Computed values

[PBEsol] lead difluoride in P2₁2₁2₁, no. 19, using the SnF₂ cell parameters: mean nearest-neighbour (NN) spacing = 2.314 angstrom, mean bond length between the Pb site and its 4 nearest neighbours = 2.351 angstrom
[PBE] HgGeNAs in P3m1, on the lattice of HgSiNAs: mean nearest-neighbour (NN) spacing = 2.095 angstrom, mean first-shell distance ⟨R⟩ for the Ge site = 1.816 angstrom